crystal, space group, case, theory, remark, ³¹P isotropic hyperfine interaction a_iso [MHz], b(³¹P) (A∥ = a + 2b) [MHz]
β-silicon nitride, -, "interstitial O atom adjacent to P replacing Si (O_i–P_Si), charge 0, spin 1/2, about Cs symmetry, nucleus: P with 1 O at 1.49 Å and 3 N at 1.66 to 1.69 Å, part of the defect, 3.0 Å from the atom with the most spin", HSE06, the isotropic part lacks core polarization, -0.92, 0.87
ZB indium phosphide, -, "In vacancy (V_In), charge -2, spin 1/2, about C3v symmetry, nucleus: P with 3 In at 2.56 Å, with the most spin", r²SCAN on HSE06 geometries, the isotropic part lacks core polarization, 404, 222
zinc-blende GaP, F-43m, "interstitial H, charge 0, spin 1/2, about C3v symmetry, nucleus: P with 4 Ga at 2.36 Å, 5.96 Å from the atom with the most spin, mean of 3 alike", PBEsol on HSE06 geometries, this charge is never the stable one; the isotropic part lacks core polarization; in a test radical the isotropic part was over 25% off the all-electron value, 32.3, 4.04
wurtzite AlN, P63mc, "P on N's site, charge +3, spin 1/2, about C1 symmetry, nucleus: P with 1 N at 1.78 Å and 4 Al at 2.22 to 2.51 Å, part of the defect and with the most spin", DD-PBE0 on HSE06 geometries, "a lower, rearranged state exists; the isotropic part lacks core polarization", 56.1, 214
MgO (magnesium oxide), Fm-3m, "P replacing O (P_O), charge 0, spin 1/2, about D3d symmetry, nucleus: P with 6 Mg at 2.31 Å, part of the defect and with the most spin", PBEsol on HSE06 geometries, the isotropic part lacks core polarization; in a test radical the isotropic part was over 25% off the all-electron value, 52.3, 232
4H-silicon carbide, -, "P replacing Si adjacent to F replacing C (P_Si–F_C), 4H polytype, charge +1, spin 1/2, on the hexagonal site of Si and the quasi-cubic site of C, about C1 symmetry, nucleus: P with 3 C at 1.84 to 1.87 Å, part of the defect, 3.23 Å from the atom with the most spin", PBEsol on HSE06 geometries, the isotropic part lacks core polarization; in a test radical the isotropic part was over 25% off the all-electron value, 649, 32.7
InGaZnO4 (IGZO), P2/m, "P replacing O (P_O), Ga and Zn ordered in rows, charge 0, spin 1/2, on the O site with 2 Ga and 2 Zn at a mean 2.03 Å, about Cs symmetry, nucleus: P with 2 Ga at 2.21 Å and 2 Zn at 2.22 to 2.42 Å, part of the defect and with the most spin", r²SCAN on HSE06 geometries, this charge is never the stable one; the isotropic part lacks core polarization, 281, 220
sinoite (disilicon dinitride oxide), -, "P replacing Si (P_Si), charge -2, spin 1/2, about C1 symmetry, nucleus: P with 1 O at 1.63 Å and 1 N at 1.76 Å, part of the defect and with the most spin", HSE06, this charge is never the stable one; the isotropic part lacks core polarization, 272, 300